First-principles data

formula & system & theory & remark & r(Ge–F) (newly formed bond, product) [Å] & r(Ge–H) (newly formed bond, product) [Å] \\
\hline
Si0.5Ge0.5(100)-(2×1):H (one H per dimer atom) & etch step (*Ge)(*Si)(*SiH)GeF + HF(g) → (*Si)(*SiH)GeF2 + *GeH (HF breaking the Ge-Ge back bond), at the Ge that starts bonded to F at 1.77, Si at 2.40, Si at 2.47 and Ge at 2.44 Å, whose 2.44 Å bond breaks, 1.22 nm² cell & r2SCAN+rVV10 & one random arrangement of the alloy & 1.75 & 1.54 \\
Ge(100)-(2×1), with one Br on each dimer atom & etch step (*Ge)2(*GeBr)GeBr + HF(g) → (*Ge)2GeBrF + *GeHBr (HF breaking the Ge-Ge dimer bond), 1.28 nm² cell & r2SCAN+rVV10 & - & 1.75 & 1.55 \\